Ni10Pd5In5N3 (P4/mmm), compare: mixture / BEEF-vdW / formation energy in BEEF-vdW: -0.138 eV per atom / spread of the formation energy over BEEF-vdW's ensemble: 0.076 eV per atom / spread of the energy above the mixture of its competing phases: 29 meV per atom / share of the ensemble in which it lies below the mixture of its competing phases: 2 %
dinickel germanide (Pnma), compare: mixture / BEEF-vdW / formation energy in BEEF-vdW: -0.269 eV per atom / spread of the formation energy over BEEF-vdW's ensemble: 0.114 eV per atom / spread of the energy above the mixture of its competing phases: 17 meV per atom / share of the ensemble in which it lies below the mixture of its competing phases: 59 % [experimental value: formation enthalpy = -110.1 kJ/mol]
LiMg5Nb5O17(SO4) (Cc), compare: mixture / BEEF-vdW / formation energy in BEEF-vdW: -2.545 eV per atom / spread of the formation energy over BEEF-vdW's ensemble: 0.240 eV per atom / spread of the energy above the mixture of its competing phases: 39 meV per atom / share of the ensemble in which it lies below the mixture of its competing phases: 9 %
Ca2Sc8Pt9 (R-3m), compare: mixture / BEEF-vdW / formation energy in BEEF-vdW: -1.134 eV per atom / spread of the formation energy over BEEF-vdW's ensemble: 0.151 eV per atom / spread of the energy above the mixture of its competing phases: 26 meV per atom / share of the ensemble in which it lies below the mixture of its competing phases: 28 %